DFT results

compound  space group  case  functional  mean density of states in a window of roughly ±0.4 eV centred on E_F [states/eV per atom]
α-SnO  P4/nmm  In substituting for Sn, 12.5% In  LDA  0.119